Compound	Space group	Method	Result
AgAsS	Pnma	HSE06 hybrid DFT	theoretical least direct gap 0.75 eV
LiB6 (lithium hexaboride)	Cmmm	HSE06 hybrid DFT	theoretical band gap 2.1 eV
Ca2Po5Te	P4/mmm	r2SCAN meta-GGA	least plasma energy over polarisations 7.05 eV; share of sunlight that a flat surface absorbs 17 %; plasmonic quality −ε1/ε2 at 633 nm 7.15; reflectance at 633 nm 92 %; transmittance of daylight through a film 10 nm thick 78 %
Hg2 Na1 Pb2 Sr1	P-6m2	phonons alone in PBEsol, at 300 K	mean free path of electrons at 300 K 5.4 nm
Mg4As2S	Fd-3m	r2SCAN+rVV10	magnetic moment 0.0 μB per atom
Th3ScPb3Bi	P3m1	r2SCAN meta-GGA	density 9.85 g/cm³; energy above competing phases 122 meV/atom; cohesive energy 4.54 eV/atom; states at Fermi level 0.32 per eV per atom
Ga1 O3 Sb1	Pc	r2SCAN meta-GGA	largest coupling of a longitudinal thickness vibration 14.2 %; largest longitudinal piezoelectric strain coefficient 29.3 pC/N; largest longitudinal piezoelectric stress coefficient 1.59 C/m²; largest transverse coefficient e31,f of a clamped film 1.67 C/m²; largest longitudinal piezoelectric voltage coefficient 143.9 mV m/N; largest harvesting figure e31,f²/ε 17.9 GPa
Au2 Ba4 Li1	P3m1	r2SCAN meta-GGA	density 5.06 g/cm³; cohesive energy 2.85 eV/atom